Calculated properties

crystal; symmetry; method; computed smallest valence-to-conduction band separation at the same k-point [eV]
LaLuSe3; Cmcm; hybrid DFT (HSE06); 1.65
BeF2; I-43m; hybrid DFT (HSE06); 10.35